Calculations on ordered Mg0.5Zn0.5O (space group R-3m, rhombohedral) with r2SCAN (remark: doubtful: it includes the strain energy of another functional's geometry) yield an E − E(Cmmm, form 1) of -42.53 meV/atom.